Calculated properties

Q: What does r²SCAN give for RbKC2O2 (Cmcm) (ε_[010] = +3%, uniaxial) (remark: doubtful)?
A: The harmonic mean of the directional hole effective masses is 2.729 m0.

Q: What does MVS give for MgCd2HgSTe3 (Pm)?
A: The electron effective mass is 0.18 m0.

Task: estimate the BEEF-vdW result for Y2Ru3Li (R-3m).
Answer: E_form -0.2 eV per atom

Task: estimate the WC result for BaSrCdLaTe4 (Imma) (Imma order with 100% unlike pairs) (remark: doubtful: it includes the strain energy of another functional's geometry).
Answer: total energy with respect to the P2/m-ordered phase 10.32 meV atom⁻¹

Q: What does N12 give for SrCaAg2AsP (P-3m1) (+3% (0001) biaxial strain)?
A: The E_strain is 19.34 meV atom⁻¹ and the average in-plane stress (tensile positive) is 4.489 GPa.

Task: estimate the SevenNet-l3i5 (machine-learned potential) result for SmB5C (P4mm).
Answer: isotropic shear modulus μ (Hill approximation) 59.79 GPa, modulus of elasticity (Hill average) 160.0 GPa, elastic constant C11 328.3 GPa, elastic constant C12 62.14 GPa, elastic constant C13 81.07 GPa and elastic constant C33 382.4 GPa

Q: What does evGW@r2SCAN give for CaS2C2O6F6 (R-3) (-1.2% (0001) biaxial strain)?
A: The calculated Eg^dir is 11.53 eV.

Task: estimate the HSE result for Zn2Cd2SSe2Te (Amm2).
Answer: cell parameter a 4.201 Å, b 8.397 Å, unit cell dimension c 12.04 Å, mass density 5.266 g/cm³ and average nearest-neighbor distance ⟨dNN⟩ 2.506 Å

Task: estimate the GGA-PBEsol result for Mg7CuO8 (P4/mmm).
Answer: volume per atom 9 Å3/atom

Task: estimate the MS-PBEl result for Ir7Al3 (C2/m) (-1% (010) biaxial strain).
Answer: DOS within ~0.2 eV of EF 0.481 states/eV per atom

Q: What does PET-OMat-S (machine-learned potential) give for chromium mononitride (CrN) (I4/mmm) (+1% (110) biaxial strain)?
A: The E_strain is 2.030 meV atom⁻¹ and the average in-plane stress (tensile positive) is 3.328 GPa.

Q: What does GGA-PBEsol give for Mg3HgS4 (Pmm2)?
A: The volume per atom is 23 Å3/atom.